First-principles data

Q: What does r2SCAN give for ScMoAl2 in Immm, no. 71?
A: The density of states at the Fermi energy is 0.30 per eV per atom.

Task: estimate the r2SCAN result for HfRhIrCu in Pmmm, no. 47.
Answer: density of states at the Fermi energy 0.90 per eV per atom

Q: What does r2SCAN give for VFe5Al2 in I4/mmm?
A: The density of states at the Fermi energy is 0.60 per eV per atom.

Q: What does r²SCAN+rVV10 give for Li3PaNp2Te6 in C2/m, no. 12?
A: The density of states at the Fermi energy is 0.46 per eV per atom.